Task: estimate the DFT-PBEsol result for rock salt AlN with Er on 16.7% of the cation sites (stress-free, one quasi-random Al40Er8N48 cell) (remark: the same calculation in r2SCAN+rVV10 missed its lab check).
Answer: ΔE relative to wurtzite 260.6 meV per formula unit

Q: What does scalar-relativistic ωB97M-V give for an isolated neutral La–Hg atom pair (lowest-lying state found, central collision (b = 0), energy in the centre-of-mass frame) (remark: not checked against measurements)?
A: The distance of closest approach r_0 at E = 1000 eV is 0.784 Å and the distance of closest approach r_0 at E = 3000 eV is 0.578 Å.

Q: What does PBEsol (partly with r2SCAN force constants) + T-matrix and Boltzmann transport give for a tungsten substitutional on gallium in zinc blende GaP (charge state -1, free-carrier scattering neglected, defect concentration 1 × 10²⁰ cm⁻³) (remark: the same calculation in r2SCAN missed its lab check on dopants that give free carriers; the defect's scattering is probably a little low; from a small supercell, whose images affect the defect strongly)?
A: The average phonon-defect scattering rate at 0.5 THz is 0.034 ns⁻¹, the average phonon-defect scattering rate at 1 THz is 0.65 ns⁻¹, the average phonon-defect scattering rate at 1.5 THz is 5.4 ns⁻¹, the average phonon-defect scattering rate at 2 THz is 53 ns⁻¹ and the average phonon-defect scattering rate at 3 THz is 55 ns⁻¹.

Q: What does r2SCAN+rVV10 give for an N atom (in C5H16NSi, which has no bond to the surface; bonded to H, 2 C and Si; donating an H bond to O) of reacted SiMe3(NMe2) (turned into C5H16NSi (with H from the slab, with no bond to the surface)) on hydroxylated anatase TiO2(001), with 4.7 terminal OH per nm² (coverage 0.78 per nm²) (remark: the real surface's full reconstruction is left out; other products may be lower)?
A: The nitrogen–hydrogen bond length is 1.07 Å, the nitrogen–carbon bond length is 1.49 Å, the nitrogen–silicon bond length is 1.85 Å, the hydrogen-bond distance from the donated H to the O acceptor is 1.57 Å and the z coordinate relative to the highest non-hydrogen atom of the slab without adsorbate is 2.1 Å.